DFT results

tetragonal ordered Cd0.25Zn0.75S (102) (space group I-42m) by r²SCAN => ionisation energy 6.30 eV
trigonal AsNaTe2Zr2 (space group P-3m1) by r²SCAN => heat of formation -1.23 eV atom⁻¹
cubic In4LiPd3 (space group Im-3m) by r²SCAN => magnetization M 0.00 μB per atom
orthorhombic LuMn2O5 (201) (space group Pbam) by r²SCAN => surface energy γ 1.23 J m⁻²